Task: estimate the an optimally tuned hybrid (PBE-based) result for AgSbS16F6 (C2/c).
Answer: tuned SR EXX fraction 39.4 % and ⟨r²⟩ − ⟨r⟩² of the Wannier function used for tuning 6.68 Å²

Q: What does Boltzmann equation in PET-OMat, on a structure that the potential relaxed and DFT didn't give for Cr3GaMg2S8 (R-3m) (temperature: 300) (remark: without scattering by spins)?
A: The average lattice thermal conductivity at 300 K from the Boltzmann transport equation with a machine-learned potential is 7.99 W/(m·K), the lattice thermal conductivity along the most conductive direction at 300 K from the Boltzmann transport equation with a machine-learned potential is 8.38 W/(m·K), the lowest directional lattice thermal conductivity at 300 K from the Boltzmann transport equation with a machine-learning interatomic potential is 7.79 W/(m·K), the ratio of maximum to minimum directional lattice thermal conductivity at 300 K from the Boltzmann transport equation with a machine learning interatomic potential is 1.08, the directionally averaged lattice thermal conductivity κ_L of the isotopically pure crystal at 300 K from the phonon BTE with an ML potential is 8.07 W/(m·K) and the 300 K lattice thermal conductivity (LTC) along a from the Peierls–Boltzmann equation using a machine-learned potential is 7.79 W/(m·K).

Task: estimate the HSE06 result for KNaO3Te (P-3).
Answer: ΔH_f -1.45 eV per atom

Q: What does perturbation theory (r2SCAN) give for Hg2MgSe3 (Imm2)?
A: The clamped-ion permittivity ε_∞ used for AMSET transport calculations is 8.2.

Q: What does Boltzmann equation in the hybrid HSE06 give for monoclinic O3Y2 (C2/m)?
A: The fractional contribution of the wave-like channel to κ_ph at T = 300 K (BTE, HSE06 force constants) is 13.28 %, the lattice thermal conductivity anisotropy ratio κ_max/κ_min at 300 K (BTE, HSE06) is 1.34, the lattice thermal conductivity along the least conductive direction at 300 K (BTE, HSE06) is 3.93 W/(m·K), the mean phonon Γ/ω (HSE06, 300 K) is 3.7 % and the orientationally averaged κ_ph at T = 300 K from the BTE with HSE06 force constants is 4.52 W/(m·K).
In the lab, O3Y2 (Ia-3) shows a thermal conductivity of 14 W/(m K) (293 K).

Q: What does r2SCAN+rVV10 give for CdSnSb2 (I-42d)?
A: The crystal density is 5.73 g cm⁻³, the E_compound − E_competing phases is -5 meV per atom, the cohesive energy is 2.65 eV per atom and the electronic density of states at the Fermi level N(E_F) is 0.00 per eV per atom.

Q: What does r²SCAN give for Hf2(CN2)N2 (P-3m1)?
A: The calculated minimum direct energy gap is 3.08 eV.

Q: What does r2SCAN+rVV10 give for Pd2In3 (P-3m1)?
A: The plasma frequency along the a axis is 6.26 eV, the plasma frequency for light polarized along b is 6.26 eV, the ω_p (E ∥ c) is 4.82 eV and the intraband plasma frequency maximised over crystal directions is 6.26 eV.